DFT results

r2SCAN on r2SCAN+rVV10 geometries run on Sc substituting for Al paired with an N vacancy at the 180° domain wall on (10-10) in wurtzite AlN, zigzag IDB*, defect charge +1 e, positions (0.333, 0.667, 0) and (-0.333, 0.333, 0) in fractions of the non-polar parent unit cell, 1 defect/93 Å² of domain wall, wall constrained to stay flat while moving (remark: not checked against measurements; uncorrected for its images' field, which can attract the wall) finished: highest overall energy barrier for domain-wall motion past the defect in the easier direction = 3.412 eV, E_a for domain-wall motion past the defect (overall, hard direction) = 3.450 eV
HSE06 on r2SCAN+rVV10 geometries run on Mg in place of Al paired with Hf in place of Al at the 180° domain wall on (21-30) in wurtzite AlN, an IDB* with a kink every 2½ cells, whose step moves those kinks, charge 0, defect at (0.333, 0.667, 0) and (-0.667, -0.333, 0) of the non-polar parent's cell, one defect per 82 Å² of wall (remark: not checked against measurements) finished: highest overall energy barrier for domain-wall motion past the defect in the easier direction = 1.147 eV, E_a for domain-wall motion past the defect (overall, hard direction) = 1.196 eV, pristine-wall migration barrier for the same area of wall = 1.011 eV
PBEsol on r2SCAN+rVV10 geometries run on Sr_Hf–V_O pair at the 180° domain wall lying in the (100) plane of the polar o-phase (Pca2₁) of HfO2, with the tetragonal pattern reversed and the polar layers in register, charge 0, defect at (0, 0, 0) and (0.25, -0.25, 0.25) of the non-polar parent's cell, 3-fold O site, one defect per 51 Å² of wall, wall moving with oxygen crossing the cation plane (remark: not checked against measurements; the wall slides freely from some places; the top may be too high, as the path runs back on itself) finished: highest overall energy barrier for domain-wall motion past the defect in the easier direction = 1.329 eV, E_a for domain-wall motion past the defect (overall, hard direction) = 1.348 eV
r2SCAN on r2SCAN+rVV10 geometries run on Al in place of Hf paired with a vacancy of O at the 180° domain wall on (010) in polar orthorhombic (Pca21) HfO2, with the tetragonal pattern kept and the polar layers in register, charge +1, defect at (0, 0, 0) and (-0.25, -0.25, -0.25) of the non-polar parent's cell, 3-fold O site, one defect per 53 Å² of wall, wall moving with oxygen staying in its cation tetrahedron (remark: not checked against measurements; the defect partly reverses its neighbours; the wall slides freely from some places; only estimated from the clean wall's barrier; uncorrected for its images' field, which can attract the wall) finished: highest overall energy barrier for domain-wall motion past the defect in the easier direction = 1.168 eV, E_a for domain-wall motion past the defect (overall, hard direction) = 1.817 eV
r2SCAN on r2SCAN+rVV10 geometries run on Y_Hf–V_O pair at the 180° domain wall lying in the (100) plane of the polar o-phase (Pca2₁) of HfO2, with the tetragonal pattern reversed and the polar layers in register, charge +1, defect at (0, 0, 0) and (0.25, -0.25, -0.25) of the non-polar parent's cell, 3-fold O site, one defect per 51 Å² of wall, wall moving with oxygen crossing the cation plane (remark: not checked against measurements; the defect changes its form as the wall passes; a layer can be half reversed, so the wall's places are only nominal; the wall slides freely from some places; uncorrected for its images' field, which can attract the wall) finished: highest overall energy barrier for domain-wall motion past the defect in the easier direction = 1.164 eV, E_a for domain-wall motion past the defect (overall, hard direction) = 1.331 eV
PBEsol on r2SCAN+rVV10 geometries run on Al on the Hf sublattice at the 180° domain boundary on (100) in polar orthorhombic Hf0.5Zr0.5O2 (Pca2_1, No. 29), with the tetragonal pattern reversed and the polar layers in register, cations ordered in planes that alternate along c, charge -1, defect at (0, 0, 0) of the non-polar parent's cell, one defect per 51 Å² of wall, wall moving with oxygen crossing the cation plane (remark: not checked against measurements; the wall slides freely from some places; uncorrected for its images' field, which can attract the wall) finished: highest overall energy barrier for domain-wall motion past the defect in the easier direction = 0.372 eV, E_a for domain-wall motion past the defect (overall, hard direction) = 0.550 eV
HSE06 on r2SCAN+rVV10 geometries run on a vacancy of Ga paired with O in place of N at the 180° domain wall on (10-10) in wurtzite GaN, the zigzag inversion boundary IDB*, charge -2, defect at (0.333, 0.667, 0) and (-0.333, 0.333, 0) of the non-polar parent's cell, one defect per 99 Å² of wall, wall moving held flat (remark: not checked against measurements; uncorrected for its images' field, which can attract the wall) finished: highest overall energy barrier for domain-wall motion past the defect in the easier direction = 4.129 eV, E_a for domain-wall motion past the defect (overall, hard direction) = 4.224 eV
r2SCAN+rVV10 run on B_Ga–Sc_Ga complex at a (10-10)-oriented 180° domain wall in wurtzite-phase GaN, zigzag IDB*, defect charge 0 e, positions (0.333, 0.667, 0) and (-0.667, -0.333, 0) in fractions of the non-polar parent unit cell, 1 defect/99 Å² of domain wall, wall constrained to stay flat while moving (remark: not checked against measurements) finished: highest overall energy barrier for domain-wall motion past the defect in the easier direction = 3.697 eV, E_a for domain-wall motion past the defect (overall, hard direction) = 3.697 eV, pristine-wall migration barrier for the same area of wall = 3.439 eV